Computed values

rhombohedral AlLa2NiO6 (R-3) (magnetic moments reversed on every other (0001) plane) was studied in HSE (remark: doubtful: it includes the strain energy of another functional's geometry), where its energy with respect to the ferromagnetically initialized state equals 55.22 meV per Ni atom.

Within HISS, cubic CdCsF6NiRb (F-43m) (magnetic moments reversed on every other (001) plane) (remark: doubtful: it includes the strain energy of another functional's geometry) is found to have an energy with respect to the ferromagnetically initialized state of -1.20 meV per Ni atom.

Ni5Si (Cmmm) (spins alternating (100) planes) was studied in PBEsol+SOC (remark: doubtful: it includes the strain energy of another functional's geometry), where its energy with respect to the ferromagnetically initialized state equals 0.04 meV per Ni atom.